Calculated properties

With DFT-PBE, we obtain for a (11$\bar{2}$0)-oriented surface of Au$_2$PtIr [P$\bar{6}$m2, hexagonal] (5.5 Å film) a density of states within about 0.2 eV of the Fermi level of 0.974 states/eV per atom.
Calculations on PdTiSi$_2$ [Pmc2$_1$, orthorhombic] with DFT-PBEsol yield a density of states within about 0.2 eV of the Fermi level of 0.428 states/eV per atom, a shear modulus (Hill average) of 50.60 GPa and a Young's modulus (Hill average) of 136.5 GPa.
Calculations on BiSnCu$_2$ [P$\bar{6}$m2, hexagonal] with MS2 yield a density of states within about 0.2 eV of the Fermi level of 0.403 states/eV per atom.
Calculations on the (101) surface of CuO [P42/mmc] (5.0 Å film) with DFT-PBEsol yield a density of states within about 0.2 eV of the Fermi level of 0.654 states/eV per atom.
Calculations on Ti4CN [I-4m2] with DFT-PBEsol yield a density of states within about 0.2 eV of the Fermi level of 0.526 states/eV per atom.
Calculations on a (100)-oriented surface of NbSiAs [P4/nmm, tetragonal] (5.2 Å film) with r2SCAN+D3(BJ)-ATM yield a density of states within about 0.2 eV of the Fermi level of 0.682 states/eV per atom.
With DFT (LDA), we obtain for a (001) film of Al2Cu (about 13 Å thick ({111} on the underlying cubic axes), with Rh for the outermost Cu) a density of states within about 0.2 eV of the Fermi level of 0.394 states/eV per atom.
With r2SCAN+D3(BJ), we obtain for a (110) surface slab of AlInCu (about 9 Å thick) (remark: doubtful) a density of states within about 0.2 eV of the Fermi level of 0.481 states/eV per atom.
Calculations on Ga$_2$NAs [R3m, rhombohedral] with DFT (r2SCAN) yield a density of states within about 0.2 eV of the Fermi level of 0.123 states/eV per atom.
Calculations on AlB2-type ZrB$_2$ with r2SCAN+rVV10 yield a density of states within about 0.2 eV of the Fermi level of 0.102 states/eV per atom.
With DFT (LDA), we obtain for a (001)-oriented surface of rock-salt ZrC [Fm$\bar{3}$m, cubic] (14.1 Å film) a density of states within about 0.2 eV of the Fermi level of 0.135 states/eV per atom.
Calculations on the (100) surface of Cu3Al [Pmmn] (8.5 Å film) with PBEsol+D3(BJ) yield a density of states within about 0.2 eV of the Fermi level of 0.377 states/eV per atom.
Calculations on PdPtSi$_2$ [Pmc2$_1$, orthorhombic] with WC yield a density of states within about 0.2 eV of the Fermi level of 0.246 states/eV per atom.
Calculations on a (11$\bar{2}$0)-oriented surface of TaP [P$\bar{6}$m2, hexagonal] (6.6 Å film) with DFT-PBEsol (remark: doubtful) yield a density of states within about 0.2 eV of the Fermi level of 0.528 states/eV per atom.
Calculations on a (010)-oriented surface of Al$_3$Cu [C2/m, monoclinic] (8.4 Å film) with DFT (r2SCAN) (remark: doubtful) yield a density of states within about 0.2 eV of the Fermi level of 0.325 states/eV per atom.
Calculations on a (11$\bar{2}$0)-oriented surface of SnCdPt$_2$ [P$\bar{6}$m2, hexagonal] (6.2 Å film) with DFT-PBE (remark: doubtful) yield a density of states within about 0.2 eV of the Fermi level of 0.412 states/eV per atom.
Calculations on CSi4 [C2/m] with DFT-PBEsol yield a density of states within about 0.2 eV of the Fermi level of 0.105 states/eV per atom.
With DFT-PBEsol, we obtain for B2 AgSc [Pm$\bar{3}$m, cubic] a density of states within about 0.2 eV of the Fermi level of 0.836 states/eV per atom and a mean Fermi velocity of 4.427 10⁵ m/s.
With DFT (r2SCAN), we obtain for S-Al$_2$CuMg a density of states within about 0.2 eV of the Fermi level of 0.266 states/eV per atom.
Calculations on a (100)-oriented surface of ordered PtGe$_{0.5}$Si$_{0.5}$ [Pmn2$_1$, orthorhombic] (7.3 Å film) with DFT (LDA) yield a density of states within about 0.2 eV of the Fermi level of 0.440 states/eV per atom.
Calculations on Al$_2$Ba$_3$Si$_2$ [Immm, orthorhombic] with vdW-DF-cx yield a density of states within about 0.2 eV of the Fermi level of 0.469 states/eV per atom.
With DFT-PBE, we obtain for Nb$_2$Al [P6$_3$/mmc, hexagonal] a density of states within about 0.2 eV of the Fermi level of 0.737 states/eV per atom.
With DFT (LDA), we obtain for C49 ZrSi$_2$ a density of states within about 0.2 eV of the Fermi level of 0.225 states/eV per atom.
Calculations on a (001)-oriented surface of pyrite-type RhTe$_2$ (12.9 Å film) with DFT-PBEsol yield a density of states within about 0.2 eV of the Fermi level of 0.487 states/eV per atom.
Calculations on a (11$\bar{2}$0)-oriented surface of AlNbTiC [P$\bar{3}$m1, trigonal] (6.1 Å film) with DFT-PBE yield a density of states within about 0.2 eV of the Fermi level of 0.704 states/eV per atom.
Calculations on the (10-10) surface of NbTa2O6 [P-3m1] (9.4 Å film) with DFT (r2SCAN) yield a density of states within about 0.2 eV of the Fermi level of 0.322 states/eV per atom.
Calculations on a (100)-oriented surface of VRuO$_4$ [Cmmm, orthorhombic] (13.0 Å film) with DFT-PBEsol yield a density of states within about 0.2 eV of the Fermi level of 0.565 states/eV per atom.
With DFT-PBE, we obtain for the (110) surface of TaTiC2 [P4/mmm] (6.6 Å film) a density of states within about 0.2 eV of the Fermi level of 0.288 states/eV per atom.
With DFT-PBEsol, we obtain for a (110)-oriented surface of ZnPtY [I4mm, tetragonal] (7.5 Å film) a density of states within about 0.2 eV of the Fermi level of 0.538 states/eV per atom.
With DFT-PBEsol, we obtain for a (110)-oriented surface of SnAuLi$_2$ [F$\bar{4}$3m, cubic] (6.8 Å film) a density of states within about 0.2 eV of the Fermi level of 0.433 states/eV per atom.
With DFT-PBEsol, we obtain for the (100) surface of rutile VO2 [P42/mnm] (11.4 Å film) (remark: doubtful) a density of states within about 0.2 eV of the Fermi level of 0.660 states/eV per atom.
With optB88-vdW, we obtain for a 2D sheet of 1T-TaS$_2$ (2 layers) a density of states within about 0.2 eV of the Fermi level of 0.521 states/eV per atom.